DFT results

Crystal, Space group, System, lab value, Functional, Remark, Calculated energy gap [eV]
Zn2Ba2PSbF2, P4mm, -, -, GGA-PBEsol, -, 0.0
NbHf2Si, P4/mmm, in the Hf2NbGa lattice, -, GGA-PBEsol, -, 0.0
ThNBr, P4/nmm, -, -, HSEsol, -, 3.7
calcium hexafluoroplumbate, Fm-3m, under 4 GPa pressure, -, HISS, "doubtful: the k-points may have missed a band edge, or a crossing of bands", 7.4
ScGaAl2N4, Pmm2, +4.5% biaxial strain in the (001) plane, -, DSH, -, 4.3
Sc3Cd3As3SeS2, Cm, -, -, HSE, -, 2.3
MoTa4, R-3m, -, -, r²SCAN+rVV10, -, 0.0
KNaTeBrCl5, P1, -, -, GGA-PBEsol, -, 3.0
GeSe2, P3121, -, GeSe2 (amorphous): optical gap 2.25 eV, HSE, -, 2.1
WSrMg2O6, C2/m, -, -, LAK, -, 3.6
GeSi3, P-4m2, +0.75% biaxial strain in the (001) plane, -, HSE, -, 1.0
In2AuAgZr8, C2/m, -, -, HISS+SOC, -, 0.0